Within TPSS, SnGe$_2$CSi$_8$ (space group C2) is found to have a density of states within about 0.4 eV of the Fermi level of 0.080 states/eV per atom.

Within r2SCAN meta-GGA, Zn substituting for Pt (site 1 of 2) in Fe3Pt4Ni5 (space group Pmmm) (12.5% Zn) is found to have a density of states within about 0.4 eV of the Fermi level of 0.622 states/eV per atom, a spin polarisation near the Fermi level of -58.01 %, a net spin moment of the cell of 29.68 μB and a largest spin moment on one atom of 3.356 μB.

Within DFT (PBE), ordered Pt$_3$Ge$_{0.5}$Sn$_{0.5}$ (space group P4/mmm) is found to have a density of states within about 0.4 eV of the Fermi level of 0.390 states/eV per atom.

Within r2SCAN+D3(BJ)-ATM, Si$_\text{C}$ (next to 4 Ta and 2 Zr) in ZrTa$_3$C$_4$ (space group Pm$\bar{3}$m) (1 out of 16) is found to have a density of states within about 0.4 eV of the Fermi level of 0.306 states/eV per atom.

Ru$_2$CoNi (space group Pmmm) was studied in r2SCAN meta-GGA, where its density of states within about 0.4 eV of the Fermi level equals 1.160 states/eV per atom, its spin polarisation near the Fermi level equals -4.99 % and its largest spin moment on one atom equals 1.674 μB.

Within DFT (PBEsol), TaMo (space group Pm$\bar{3}$m) is found to have a density of states within about 0.4 eV of the Fermi level of 0.678 states/eV per atom.

ZrSnTe$_4$ (space group P$\bar{3}$m1) was studied in r2SCAN meta-GGA, where its density of states within about 0.4 eV of the Fermi level equals 0.292 states/eV per atom.

Within DFT-LDA, ordered Zr$_{0.5}$Ti$_{0.5}$C (space group P4/mmm) is found to have a density of states within about 0.4 eV of the Fermi level of 0.167 states/eV per atom.

ZrTaNb$_2$N$_4$ (space group P3m1) was studied in r2SCAN meta-GGA, where its density of states within about 0.4 eV of the Fermi level equals 0.242 states/eV per atom.

Within revTPSS, Sb$_\text{Nb}$ in Nb$_2$CN (space group P$\bar{6}$m2) (x_Sb = 5.56%) is found to have a density of states within about 0.4 eV of the Fermi level of 0.474 states/eV per atom.

Fe3NiO4 (space group Pm-3m) was studied in DFT (PBE), where its density of states within about 0.4 eV of the Fermi level equals 0.853 states/eV per atom, its spin polarisation near the Fermi level equals -83.55 %, its largest spin moment on one atom equals 3.683 μB and its energy of mixing from FeO and NiO in the Fm-3m structure equals -2.273 meV/atom.

Within DFT (PBE), Se$_\text{S}^{0}$ (site 1 of 3) in ordered NbS$_{1.5}$Se$_{0.5}$ (space group P3m1) (24 atoms/cell) (remark: doubtful) is found to have a density of states within about 0.4 eV of the Fermi level of 0.672 states/eV per atom.